Formula & Space group & Theory & Average distance from Pd to its 6 nearest neighbors [Å] & Average distance from Zr to its 6 nearest neighbors [Å] \\
\hline
ZrPdTe4 & C2/m & DFT (PBEsol) & 2.761 & 2.859 \\